Calculated properties

CF2La2 (space group P-3m1)
functional: DFT (r2SCAN)
elastic tensor component C11: 169 GPa
elastic tensor component C12: 76.5 GPa
elastic tensor component C13: 64.9 GPa
elastic tensor component C33: 159 GPa
elastic tensor component C44: 51.5 GPa
elastic tensor component C14: 4.7 GPa

BaPaS6Ta (space group P-31c)
functional: hybrid DFT (HSE06)
calculated bandgap energy: 2.44 eV

GaMg3Sr2 (space group R-3m)
functional: DFT (r2SCAN)
volume per atom: 28.6 Å³/atom

Ag2BeSiTe4 (space group I-4)
functional: r2SCAN+rVV10 shifted to the HSE06 gap
calculated E_onset − E_g: 0.37 eV
optical absorption edge at 10 μm⁻¹ (direct transitions only): 2.42 eV
589 nm absorption coefficient due to k-conserving transitions: 1.4 per μm
theoretical maximum power conversion efficiency of a 0.5 μm thick solar cell from direct absorption: 18.7 %

Sr2HfTe4 (space group Pbam)
functional: r2SCAN+rVV10
energy offset between the first and second valence bands: 0.29 eV

OsRuTe4 (space group P2/m)
functional: DFT (r2SCAN)
mean net atomic charge of Ru from Bader analysis: -0.06 e
mean net atomic charge of Os from Bader analysis: -0.18 e
mean net atomic charge of Te from Bader analysis: 0.06 e

Au3C3Ti2V4 (space group C2/c)
functional: DFT (r2SCAN)
formation energy from the elements: -0.55 eV/atom

BiRuF6 (space group R-3)
functional: DFT (r2SCAN)
magnetization M: 0.00 μ_B/atom

C11H11BrO2S (space group Cc)
functional: r2SCAN+rVV10 shifted to the HSE06 gap
optical absorption edge at 1 μm⁻¹ (direct transitions only): 4.46 eV
calculated E_onset − E_g: 0.00 eV
optical absorption edge at 10 μm⁻¹ (direct transitions only): 4.47 eV
589 nm absorption coefficient due to k-conserving transitions: 0.00 per μm
theoretical maximum power conversion efficiency of a 0.5 μm thick solar cell from direct absorption: 0.0 %

AgBa2O6Pu (space group C2/m)
functional: r2SCAN shifted to the HSE06 gap
refractive index n (λ → ∞): 2.42
optical dielectric constant: 5.87
index of refraction at 589 nm: 2.73
long-wavelength Δn: 0.029
optical anisotropy Δn (589 nm): 0.017
optical absorption edge at 1 μm⁻¹ (direct transitions only): 2.36 eV

N2O11Sr2Ti6 (space group Cm)
functional: DFT (r2SCAN)
first-neighbor distance r(Ti–O): 1.77 Å
first-neighbor distance r(Ti–N): 1.88 Å
first-neighbor distance r(Sr–O): 2.55 Å

BaMgHgF6 (space group Imma)
functional: DFT (r2SCAN)
m_h* (∥ b): 2.2 m₀
hole eff. mass (a direction): 2.4 m₀

C28H40NiO2P2 (space group P-1)
functional: r2SCAN+rVV10
n-type DOS effective mass: 9.6 m₀
effective density of states in the conduction band at room temperature: 7.5e+20 per cm³
energy separation to the next conduction band: 0.02 eV
m*_DOS,h: 20 m₀
effective valence band density of states (300 K): 2.2e+21 per cm³
energy offset between the first and second valence bands: 0.19 eV

chalcopyrite As2SiZn (space group I-42d)
functional: r2SCAN shifted to the HSE06 gap
calculated E_onset − E_g: 0.39 eV
optical absorption edge at 10 μm⁻¹ (direct transitions only): 2.73 eV
589 nm absorption coefficient due to k-conserving transitions: 0.57 per μm
theoretical maximum power conversion efficiency of a 0.5 μm thick solar cell from direct absorption: 16.0 %

CdCl6K2Pb (space group P4mm)
functional: r2SCAN+rVV10
calculated smallest valence-to-conduction band separation at the same k-point: 3.67 eV
calculated SOC-corrected band gap: 2.58 eV

Ac2CoO6Tl (space group P4mm)
functional: r2SCAN+U
magnitude of the Co spin magnetic moment with spin-orbit coupling: 2.81 μ_B